DFT results

According to r2SCAN+U+rVV10, Cr3SeBr7 (P3m1) has a layer thickness between outermost atomic planes of 2.92 Å, a relaxation strain of the exfoliated layer of 0.0 %, a bulk interlayer spacing of 6.07 Å and a closest interlayer contact distance of 3.77 Å.

At the r2SCAN level, a random alloy of Bi0.5Eu0.5VO4 (No. 141) shows a formation energy from the elements of -2.5 eV per atom.

At the r2SCAN level, the (011) face of As4Sc5Se (No. 71) (top layer Sc, then As, Sc, As, Sc, As, Sc and As) shows a work function φ of 3.1 eV.

At the r2SCAN level, the (12-1) surface of Y2Co3Si5 (C2/c) (ending in Y2Co3Si5 over Y2Co3Si5) shows a work function φ of 4.2 eV.

At the r2SCAN level, the (001) surface of RuSi (Immm) (ending in Ru over 2 Si) shows a surface formation energy of 2.8 J/m^2.

At the DD-RSH-CAM level, O vacancy in ilmenite-type MgGeO3 (R-3) shows a transition level ε(+/2+) measured from the VBM of 4.59 eV, a transition level ε(+/2+) measured down from the CBM of 3.09 eV, a transition level ε(0/+) measured from the VBM of 4.68 eV, a transition level ε(0/+) measured down from the CBM of 3.00 eV, a transition level ε(-/0) measured from the VBM of 7.04 eV and a transition level ε(-/0) measured down from the CBM of 0.64 eV.

At the r2SCAN+rVV10 level, the (010) face of AuRbSe (No. 63) (top layer Se, then Rb) shows a surface formation energy of 0.3 J/m^2.

According to HSE06, a missing O atom (V_O) in Ge3O4 (No. 135) (Wyckoff site 8g, x = 0.33, y = 0.83, z = 0.25) (remark: further charges may be stable) has a transition level ε(2-/-) measured from the VBM of 2.27 eV and a transition level ε(2-/-) measured down from the CBM of 0.90 eV.

At the r2SCAN level, a neutral missing Ag atom (V_Ag) in Ag5BaIn (No. 62) (Wyckoff position 4c at (0.43, 0.25, 0.6), Ag-rich limit) shows a defect formation energy of 0.4 eV.

According to r2SCAN+rVV10, SiAs2Te4 (R-3m) has an E_vac − E_CBM (monolayer) of 4.25 eV, a layer thickness between outermost atomic planes of 10.25 Å, a relaxation strain of the exfoliated layer of -0.5 %, a bulk interlayer spacing of 13.15 Å and a closest interlayer contact distance of 3.76 Å.

At the r2SCAN level, the (001) face of CaIrZn3 (No. 129) (top layer Ir, then 4 Zn) shows a work function φ of 4.2 eV.

According to r2SCAN with HSE06 band edges, a missing S atom (V_S) in AgCd2GaS4 (No. 121) (defect formation energy minimized over growth conditions) has a formation energy ΔEf with the Fermi level at the center of the bandgap of 1.95 eV.

At the r2SCAN level, interstitial In diffusion in rutile O2Sn (q = +3) shows an energy barrier for migration along [0 0 1] of 0.40 eV and an Em (3D, upper bound) of 1.56 eV.

At the r2SCAN+U level, the (100) face of FeO6TaTi (No. 102) (top layer 3 O, then FeTiTa) shows a surface formation energy of 1.1 J/m^2.

At the r2SCAN level, the (101) face of S3Y2 (No. 62) (top layer S, then S and YS, from the bulk band edges) shows a valence band maximum below the vacuum level of 6.2 eV.

At the r2SCAN level, alpha-PbO2-type F2Zn shows a minimum zinc–fluorine bond distance d_min of 1.99 Å.

According to HSE06, a missing Se atom (V_Se) in HgMgSe2 (No. 8) (Wyck. 2a, frac. coords. 0.31 0 0.44) (remark: further charges may be stable) has a transition level ε(0/2+) measured from the VBM of 1.12 eV and a transition level ε(0/2+) measured down from the CBM of 0.38 eV.

At the r2SCAN with HSE06 band edges level, Pr incorporated on the Ca sublattice (Pr_Ca) in aragonite (CCaO3) (defect formation energy minimized over growth conditions) (remark: further charges may be stable) shows a formation energy E_f of the defect with charge +1 for a Fermi level at the top of the valence band of -3.05 eV, a formation energy E_f of the defect with charge 0 for a Fermi level at the top of the valence band of 2.05 eV and a formation energy E_f of the defect with charge -1 for a Fermi level at the top of the valence band of 5.52 eV.

As measured, BaTe (cubic, Fm-3m) has an ionisation energy of 4.8 eV (298 K, photoelectric threshold). According to HSE06, the (110) surface of rock-salt BaTe (Fm-3m) (ending in BaTe over BaTe, from the bulk band edges) has a valence band maximum below the vacuum level of 4.8 eV.

According to r2SCAN, the (101) face of CaSiSr (No. 62) (top layer SrSi, then Sr, from the bulk band edges) has a valence band maximum below the vacuum level of 3.0 eV.

At the r2SCAN+rVV10 level, the (10-10) surface of Pb2Bi2Te5 (P-3m1) (ending in Te (out of BiTe2) over BiTe (out of BiTe2) and Pb2Te) shows a work function φ of 4.7 eV.

At the r2SCAN+U level, the (111) surface of SrV4O9 (P4/n) (ending in O (out of VO2) over O (out of VO2), VO (out of VO2), O, VO (out of VO2) and O) shows a local magnetic moment of the topmost V atoms of 0.66 Bohr magnetons.

At the r2SCAN+rVV10 with HSE06 band edges level, a Pr-on-Pm antisite defect (Pr_Pm) in Cs3PmPr2S6 (No. 12) (defect formation energy minimized over growth conditions) shows a formation energy ΔEf with the Fermi level at the center of the bandgap of 0.00 eV.

At the r2SCAN level, the (110) face of austenitic GaMnNi2 (top layer GaMnNi2, then GaMnNi2) shows a work function φ of 4.7 eV.